{"compound": "Cu", "space_group": "Fm-3m", "system": "adsorbed atomic B on the (111) surface, unreconstructed, with the B step (close-packed, with a triangular microfacet), on the vicinal (332) surface with terraces 11.7 Å wide, one B per 7.6 Å of step, with B at the step, bonded to 1 Cu of the step's foot, 2 Cu of the step's edge and 2 Cu of the terrace", "method": "GGA-PBEsol", "remark": "converged only to about 0.04 eV", "WF shift vs. the pristine surface [eV]": 0.18}